- ordered Hf₀.₅Zr₀.₅O₂ (space group #7), aluminum–lanthanum defect pair (AlZr–LaZr), polar orthorhombic phase, Hf and Zr in alternate (001) planes, charge -1, spin 1/2, about C1 symmetry, nucleus: Zr with 7 O at 2.06 to 2.22 Å, 2.15 Å from the atom with the most spin: HSE06 hybrid DFT (remark: this charge is never the stable one) C_Q(⁹¹Zr) -15.0 MHz, asymmetry parameter η 0.45, Voronoi spin population of the atom -0.008 electrons, s-orbital spin population in the atom's PAW sphere -0.002 electrons, integrated d spin density inside the atomic PAW sphere -0.006 electrons
- monoclinic ZrO2 (space group P21/c), Ga on Zr's site next to N on O's site, charge +3, spin 1/2, on the O site with 3 Zr at a mean 2.09 Å, about C1 symmetry, nucleus: Zr with 6 O at 2.00 to 2.29 Å and 1 N at 2.79 Å, 2.79 Å from the atom with the most spin: r2SCAN on HSE06 geometries C_Q(⁹¹Zr) 57.3 MHz, Voronoi spin population of the atom 0.018 electrons